Ga₁₆Ir₃La₄ (space group P4/mmm) by r²SCAN => N(E_F) 0.16 per eV per atom